| formula | symmetry | functional | remark | enthalpy of formation [eV per atom] |
|---|---|---|---|---|
| tetragonal ordered Sr₀.₅Ca₀.₅S₂ | P4/nbm | DFT (r2SCAN) | - | -1.6 |
| monoclinic Cl₄I₂NiV | C2/m | hybrid DFT (HSE06) | doubtful: it includes the strain energy of another functional's geometry | -1.1 |